Computed values

| compound | case | method | remark | quadrupole coupling C_Q of ¹⁷O [MHz] | field-gradient asymmetry η |
|---|---|---|---|---|---|
| non-crystalline InGaZnO4 formed by cooling at 270 kelvin per picosecond | O atom (bonded to 2 In, 1 Ga and 1 Zn; 3.47 Å from the defect) at an O vacancy holding one H (charge +1; as H on metal; the missing O was bonded to 2 In and 2 Ga; nearest metals Ga at 1.9 Å, In at 2.2 Å, Ga at 2.6 Å, In at 2.8 Å and In at 3.5 Å) | r²SCAN | such values missed their lab check; a learned potential made the glass | -2.74 | 0.70 |